First-principles data

With rev-vdW-DF2//r²SCAN+rVV10, we obtain for the reaction O-H* + Si3H8 → O-SiH2(SiH3)* + SiH4 (first ligand exchange) on hydroxylated m-HfO2(-111) slab carrying 2.3 terminal OH and 2.3 bridging OH groups per square nanometre (periodic cell with a 1.31 nm² cross section) (remark: not checked against measurements) an adsorption energy E_ads of the reactant (negative = exothermic) of -0.76 eV, an energy of the separated products relative to the separated reactants of -1.23 eV, an E(adsorbed products before desorption) − E(separated reactants) of -1.63 eV and a desorption energy E_des of the gaseous product of 0.41 eV. With ωB97X-D3(BJ), we obtain for the gas-phase addition Ta((CH3)3CN)(N(CH3)2)3 + SiH2Cl2 → Ta(SiH2ClNC(CH3)3)(N(CH3)2)3Cl an entropy of the singlet transition state for step 1 of 2 relative to the separated reactants at 298 K and 1 bar of -191.6 J/(mol K) and a ZPE(TS) − ΣZPE(separated reactants) for step 1 of 2 on the singlet path of 5.6 kJ/mol. With r²SCAN+rVV10, we obtain for the band of the Al-O stretch of OH bonded to Al (mixed with the motion of the slab's own bonds; the lower in wavenumber of 2 such; 8 modes per cell) on (0001) surface of AlN with three quarters of the outermost aluminum atoms bonded to OH and the remainder to H2O (lateral cell size 1.0 nm²) (remark: the slab has an unscreened polarization field; noisy force constants) a lowest harmonic normal-mode frequency within the band of 692 cm⁻¹ and a highest harmonic frequency in the band of 739 cm⁻¹. With r2SCAN meta-GGA, we obtain for a freestanding 1.12 nm thick membrane with (110) surface orientation, made of HfN [Fm-3m, #225] (number of atomic layers N = 7) (remark: magnetic here, unlike the bulk, perhaps spuriously) a g(E_F), electronic density of states per atom at the Fermi level of 0.318 states/(eV atom). Calculations on In-substituted GaN in the layered hexagonal phase, kept flat, with In at 16.7% cation-site occupancy (film constrained in plane to the (0001) net of the wurtzite phase, equibiaxial strain -1%, alloy modeled by one Ga40In8N48 SQS) with r²SCAN+rVV10 (remark: not checked against measurements) yield a relative energy (wurtzite film = 0) of 601.8 meV per formula unit. Calculations on an interstitial H atom adjacent to substitutional Mg on the Hf site (H_i–Mg_Hf) in HfZrO4 [Pc, #7] (net magnetization 0 μB (q = +1), 1 μB (q = 0)) with DD-r²SCAN (remark: one charge is never the lowest (negative U); one vibration describes it poorly; from an extrapolated curve; such values missed their lab check) yield a S (q = +1, from the q = 0 geometry) of 44 and a S (q = 0, from the q = +1 geometry) of 120. With HSE06 on r²SCAN geometries, we obtain for an O atom (bonded to 2 In and 1 Ga; 3.55 Å from the defect) at interstitial H (charge -1; as H on metal; nearest metals Ga at 1.6 Å, In at 2.0 Å, Zn at 3.0 Å, Ga at 3.1 Å and In at 3.5 Å) in amorphous indium gallium zinc oxide with an atomic ratio of In:Ga:Zn = 2:3:1 (remark: such values missed their lab check; a learned potential made the glass; usually not the lowest form at this charge; includes a lasting rearrangement of the glass) a C_Q(¹⁷O) of 5.45 MHz. With harmonic transition-state theory on rev-vdW-DF2, we obtain for the cleavage of adsorbed SiH2Cl2 to adsorbed SiHCl2 plus adsorbed H on Ni-terminated δ-Ni2Si(100) (b < a < c) precovered to 22.9 Ni per nm² (simulation cell of 1.05 nm² in the surface plane) (remark: this method missed its lab check on clean surfaces' barriers; an adsorbed state may be short-lived; it may split as it lands; the saddle is mainly another motion than the bond's breaking) a base-10 logarithm of the forward reaction rate constant in s⁻¹ at 200 °C of 12.2, a base-10 logarithm of the forward reaction rate constant in s⁻¹ at 300 °C of 12.2 and a base-10 logarithm of the forward reaction rate constant in s⁻¹ at 400 °C of 12.2. With HSE06 ΔSCF on r²SCAN geometries, we obtain for the O atom (of those within 4 Å) whose 1s level changes most at an O vacancy (charge +2) in a-In-Ga-O (cation ratio In:Ga = 1:2) (remark: not checked against measurements; a learned potential made the glass; without the cell's charged background, about 0.2 eV higher per unit of positive charge; some sites include a lasting rearrangement of the glass) a chemical shift of the O 1s binding energy with respect to its average in the defect-free film, averaged over the 16 O atoms bound to 1 In and 2 Ga of 0.35 eV. Calculations on a Ga atom (neighbours O at 1.79, 1.85, 1.85 and 2.00 Å; nearest metal Ga at 2.84 Å; 3.05 Å from the defect) at an O vacancy (charge +2; the missing O was bonded to 1 In and 2 Ga; nearest metals Ga at 2.0 Å, In at 2.4 Å, Ga at 3.0 Å, Ga at 3.1 Å and Ga at 3.2 Å) in amorphous In-Ga-Zn oxide (In:Ga:Zn = 1:2:1) with LAK on r²SCAN geometries (remark: such values missed their lab check; a learned potential made the glass) yield a ⁷¹Ga QCC (C_Q) of 32.5 MHz and an electric field gradient asymmetry parameter of 0.60. With DD-PBE0 on HSE06 geometries, we obtain for substitutional Fe on the Ge site (Fe_Ge) in rutile GeO2 [P42/mnm, #136] (charge -1, spin 5/2, about D2h symmetry, nucleus: Ge with 6 O at 1.85 to 1.93 Å, 3.42 Å from the atom with the most spin, mean of 4 alike) (remark: the isotropic part lacks core polarization) a ⁷³Ge Fermi contact hyperfine interaction of -0.68 MHz and a ⁷³Ge axial hyperfine parameter b (defined by A∥ = a + 2b) of -0.09 MHz. Calculations on the elementary step SiBrCH3* + * → CH3* + SiBr* on Si-terminated Mo5Si3(110) with optB88-vdW//rev-vdW-DF2 (remark: the same calculation in rev-vdW-DF2 missed its lab check) yield an intrinsic activation energy of the surface step, from the adsorbed reactant of 1.65 eV. With r²SCAN+rVV10//rev-vdW-DF2, we obtain for the reaction Cu(P(CH3)3)(acac)* → Cu(CH3C(O)CHC(CH2)O)(P(CH3)3)* + H* on Al-terminated θ-CuAl2(001) precovered with 5.5 C2H5 per nm² (1.83 nm² cell, acac: acetylacetonate) (remark: the same calculation in rev-vdW-DF2 missed its lab check on clean surfaces' barriers; the surface itself rearranges; the layer rearranges into a higher form than its reference, and a lower one may exist) an E_TS relative to the gas-phase reactant of 0.22 eV. With GGA-PBEsol, we obtain for a supported Mg_4 cluster on SiC(0001) (4H polytype, one terminal H on every top Si site) (unreacted on the surface) (remark: the same calculation in r2SCAN+rVV10 missed its lab check; a larger cell may hold a lower, longer shape; the flat form may be barely stable, or a saddle) a heaped or upright minus flat-lying energy difference of -0.43 eV. With r²SCAN+rVV10, we obtain for rutile-phase TiO2 containing 1 Er and 1 Ta in place of Ti atoms per 16 formula units (minimum-energy configuration among those examined, no residual stress, sp. gr. Cm) (remark: not checked against measurements; the rutile cell can't hold a distortion that may lower it; 4f levels left out) a calculated E_gap of 2.20 eV. With GGA-PBEsol, we obtain for an adsorbed Si monomer on ML 1T-HfSe2 (remark: the same calculation in r2SCAN+rVV10 missed its lab check on barriers) a ΔE_hop, easy direction of 0.606 eV.